{"compound": "Si-I", "system": "substitutional Y, charge 0, spin 1/2, about C1 symmetry, nucleus: Si with 3 Si at 2.32 to 2.35 Å and 1 Y at 2.80 Å, part of the defect and with the most spin", "method": "DD-PBE0 on HSE06 geometries", "remark": "sensitive to the k-mesh; rough, as it's sensitive to the k-mesh; the isotropic part lacks core polarization", "²⁹Si a_iso [MHz]": -230, "axial component b of the ²⁹Si hyperfine tensor (A∥ = a + 2b) [MHz]": -31.9}